Calculated properties

3C-gallium phosphide, Cl_P defect, total magnetic moment 0 μB for q = +2 and 1 μB for q = +1 / DD-r2SCAN (remark: one charge is never the lowest (negative U); such values missed their lab check) / spectral width of the emission at T = 0 K (e⁻ capture, initial q = +2): 0.10 eV / spectral width of the emission at T = 0 K (h⁺ capture, initial q = +1): 0.11 eV
4H-silicon carbide (P6_3mc, #186), Si monovacancy adjacent to Si-site vanadium, hk configuration on Si sites, total magnetic moment 2 μ_B for q = -1 and 1 μ_B for q = -2 / HISS (remark: the spin is unsure; a lower electronic state was found; such values missed their lab check) / E(q = -1, R_eq of q = -2) − E(q = -1, R_eq of q = -1): 0.43 eV / Huang–Rhys factor in charge state -1, starting from the geometry of charge state -2: 9.4 / effective phonon energy at charge -1, -1/-2 configuration coordinate: 39 meV / E(q = -2, R_eq of q = -1) − E(q = -2, R_eq of q = -2): 0.49 eV / Huang–Rhys factor in charge state -2, starting from the geometry of charge state -1: 9.6 / effective phonon energy at charge -2, -1/-2 configuration coordinate: 46 meV
monoclinic HfO2 (P21/c), W on Hf's site next to interstitial H, net spin 2 μB at charge +1 and 1 μB at charge 0, in a metastable form at charge +1 / HISS / generalised configuration coordinate offset ΔQ between the +1 and 0 charge states: 4.51 amu^½ Å / largest atom displacement on changing charge state, +1/0: 1.19 angstrom
adsorbate-free anatase TiO2(101), ligand transfer O* + MoF6 → O-MoF5* + F*, which hands F to a top Ti atom (originally bonded to 5 O), 1.55 nm² supercell / r2SCAN+rVV10 / equilibrium length of the newly formed F-Ti bond in the optimized product structure: 1.78 angstrom / equilibrium length of the newly formed Mo-O bond in the optimized product structure: 1.73 angstrom
reaction Si3H8* → SiH3SiH2* + SiH3* on Si-terminated PtSi(011) (axes b < a < c) precovered with 5.1 F per nm², supercell area of 1.58 nm² / RPBE//rev-vdW-DF2 (remark: it may split as it lands; the barrier may be too high, as the path starts above the reactants' lowest state; the surface itself rearranges; the layer rearranges into a higher form than its reference, and a lower one may exist; the reactant is unbound in this method, so this means little) / activation energy from the adsorbed reactant: 3.52 eV
a-InZnO (In:Zn = 1:2), In atom (with a share of the trapped electrons; neighbours O at 2.15, 2.21, 2.28, 2.31 and 2.34 Å; nearest metal Zn at 2.74 Å; 1.95 Å from the defect) at an O vacancy (charge 0; the missing O was bonded to 3 In and 2 Zn; nearest metals Zn at 1.6 Å, In at 1.9 Å, In at 2.4 Å, Zn at 2.4 Å and In at 2.7 Å) / r²SCAN (remark: not checked against measurements; a learned potential made the glass; includes a lasting rearrangement of the glass; with the core hole its sign may differ) / initial-state In 1s core-level shift (CLS) from the mean In binding energy in the defect-free film: 0.02 eV / initial-state chemical shift of the In 1s XPS binding energy from the same atom's defect-free value: 0.39 eV
a-InZnO (In:Zn = 1:1), O atom (bonded to 1 In and 3 Zn at 1.97 to 2.11 Å), quenched, defect-free, sample ID 6 / r2SCAN with semicore states (remark: such values missed their lab check; a learned potential made the glass; the sign means little, as η is near 1) / ¹⁷O C_Q: 2.35 MHz
reaction Ti(N(CH3)2)4* + H* → Ti(N(CH3)2)3* + HN(CH3)2* on Si/Ti-terminated Ti5Si3(0001) / optB88-vdW//rev-vdW-DF2 (remark: the same calculation in rev-vdW-DF2 missed its lab check; the program warned about an electronic state; an H atom lies under the surface at this top, so a lower path may exist; a much lower path may exist; only an estimate, as no saddle converged) / activation barrier with respect to the separately adsorbed reactants: 2.02 eV
W(110) (clean), band of the twist of CH2 bonded to C and Ru (mixed with the rock of CH2 bonded to C and Ru; 2 modes per cell) at the reacting site after the step Ru(dmbd)(CO)3 → Ru(dmbd)(CO)2* + CO* (dmbd = 2,3-dimethylbutadiene), 1.1 nm² surface cell / r2SCAN+rVV10 (remark: such values missed their lab check in r2SCAN+rVV10; the product may have lower forms) / intensity-weighted band centre (harmonic): 774 cm^-1 / harmonic frequency ω of the deuterated analog (D for H): 573 cm^-1
amorphous In-Ga-Zn-O (In:Ga:Zn = 1:4:1), O atom (bonded to 2 Ga and 1 Zn at 1.82 to 1.96 Å), quenched, defect-free, sample ID 7 / r2SCAN with semicore states (remark: such values missed their lab check; a learned potential made the glass) / ¹⁷O C_Q: -4.83 MHz
fluorite calcium fluoride, Au_i defect / DD-RSH-CAM (remark: a lower state may be missing; the guest may have taken a host atom's site; spin-orbit coupling matters here, and is left out; less sure for a partly filled d or f shell; the carriers may be the host's own; a charge may not be stable; the host's gap may be too wide; this method missed its lab check) / trap level E_t − E_v (3+/2+): 4.26 eV / trap depth E_c − E_t (3+/2+): 9.08 eV
single Pd atom adsorbed at a close-packed step of Nb(110) / GGA-PBEsol (remark: the same calculation in r2SCAN+rVV10 missed its lab check on metal adatoms) / adatom binding energy at the foot of the step, relative to the free atom (negative if bound): -5.488 eV
step Al(C2H5)3I* → Al(C2H5)2I* + C2H5* on the (001) surface of η2-CuAl (b < c < a) with Al/Cu termination / RPBE//rev-vdW-DF2 / activation energy from the adsorbed reactant: 0.30 eV
Zn_Ta substitutional defect in amorphous Cu50Ta50, arithmetic mean over sites / r²SCAN (remark: a learned potential made the glass) / QTAIM charge of Zn: -0.24 e / Bader atomic volume of Zn: 14.1 Å3 / magnetic moment on Zn: 0 μB / nearest-neighbor distance of Zn: 2.48 angstrom
InGaZnO4 in the amorphous phase, In atom (with a share of the trapped electrons; neighbours O at 2.10, 2.12, 2.18 and 2.34 Å; nearest metal In at 2.93 Å; 1.58 Å from the defect) at an O vacancy with one H 4.2 Å away (charge -1; as H on metal; the missing O was bonded to 2 In, 1 Ga and 1 Zn; the metals nearest to the vacant site are In at 1.6 Å, In at 2.0 Å, Zn at 2.2 Å, Ga at 3.3 Å and Ga at 3.4 Å) / r²SCAN (remark: such values missed their lab check, which had only other elements; a learned potential made the glass; metals trap two of the electrons, and in HSE06 such forms are almost never as stable as charge +1) / indium-115 quadrupolar coupling C_Q: 245 MHz / quadrupolar asymmetry parameter η_Q: 0.34
amorphous Ta2O5 surface with a coverage of 4.7 OH/nm², etch step *Ta + *OH + HF(g) + H2O(g) → *Ta-F + H2O(g) + H2O(g) (HF turning OH into H2O, with H2O as the proton's relay), at a site with one Ta that starts bonded to O at 1.88, O at 1.89, O at 1.90, O at 1.91 and O at 2.05 Å, 1.27 nm² cell / rev-vdW-DF2//r2SCAN+rVV10 (remark: not checked against measurements; a better way to the gas may need less; one patch of a glass that a learned potential made; the saddle may be that of another motion; the surface is metastable, as it has a lower form) / overall E_a (max. rise from any state to a later one, incl. desorption): 1.46 eV